DFT results

Within hybrid DFT (HSE06), a pair made of a Ti substitutional on Mg and a Mg monovacancy in rock salt magnesium oxide (charge -1, spin 1/2, about Cs symmetry, nucleus: O with 1 Ti at 2.10 Å and 5 Mg at 2.11 to 2.12 Å, 2.1 Å from the atom with the most spin, mean of 2 alike) is found to have a principal ¹⁷O hyperfine value (smallest in size) of 4.25 MHz, a principal ¹⁷O hyperfine value (middle in size) of 4.64 MHz, a principal ¹⁷O hyperfine value (largest in size) of -6.98 MHz and a core-polarization part of the isotropic ¹⁷O hyperfine coupling of 1.77 MHz. A vanadium substitutional on Zr in baddeleyite (zirconia) (charge -2, spin 3/2, about C1 symmetry, nucleus: O with 3 Zr at 2.08 to 2.15 Å, 2.71 Å from the atom with the most spin) was studied in hybrid DFT (HSE06), where its principal ¹⁷O hyperfine value (smallest in size) equals -5.78 MHz, its principal ¹⁷O hyperfine value (middle in size) equals -5.93 MHz, its principal ¹⁷O hyperfine value (largest in size) equals -8.87 MHz and its core-polarization part of the isotropic ¹⁷O hyperfine coupling equals 0.53 MHz. Within hybrid DFT (HSE06), a pair made of a Ga substitutional on Al and an interstitial H atom in theta-alumina (charge 0, spin 1/2, on the Al site with 4 O at a mean 1.77 Å, about C1 symmetry, nucleus: O with 3 Al at 1.77 to 1.88 Å, 2.22 Å from the atom with the most spin) (remark: this charge is never the stable one) is found to have a principal ¹⁷O hyperfine value (smallest in size) of -31.8 MHz, a principal ¹⁷O hyperfine value (middle in size) of -31.9 MHz, a principal ¹⁷O hyperfine value (largest in size) of -52.2 MHz and a core-polarization part of the isotropic ¹⁷O hyperfine coupling of 4.75 MHz. Within hybrid DFT (HSE06), a pair made of a Sn substitutional on Si and an interstitial Na atom in low quartz (silica) (charge 0, spin 1/2, about C1 symmetry, nucleus: O with 1 Si at 1.60 Å, 1 Sn at 2.05 Å and 1 Na at 2.42 Å, 2.05 Å from the atom with the most spin) is found to have a principal ¹⁷O hyperfine value (smallest in size) of -69.0 MHz, a principal ¹⁷O hyperfine value (middle in size) of -69.3 MHz, a principal ¹⁷O hyperfine value (largest in size) of -152 MHz and a core-polarization part of the isotropic ¹⁷O hyperfine coupling of 22.0 MHz.